NaSbTe2 [R-3m], (11-20)-oriented surface, 6.5-Å-thick slab by DFT-PBEsol => mean distance to the nearest neighbour 3.041 Å, distance between the film's outermost nuclei 4.563 Å, shortest distance between two atoms 2.930 Å